Simulation summary

Calculations on a cesium substitutional on potassium in KNaRu₂O₆ in C2/c (1 of 4 replaced) with GGA-PBEsol (remark: not the ground state; doubtful: two programs disagree under PBEsol) yield a M_tot per cell of 8 μ_B.
Calculations on a neutral vacancy on the nitrogen sublattice in ScNiNO in Pmmm (32-site supercell) with HSE yield a M_tot per cell of 0.335 μ_B and a largest on-site spin moment of 1.630 μ_B.